Calculated properties

formula, symmetry, system, method, result
LuCuSi, "P63/mmc, No. 194", "Y(Lu) defect, 1 in 8", r2SCAN meta-GGA, density of states within about 0.4 eV of the Fermi level 0.342 states/eV per atom
beta-MnO2, "P42/mnm, No. 136", "Cr(Mn) defect, 1 in 8", DFT (PBEsol), density of states within about 0.4 eV of the Fermi level 0.294 states/eV per atom; spin polarisation near the Fermi level -18.78 %; net spin moment of the cell 1.345 μB; largest spin moment on one atom 2.160 μB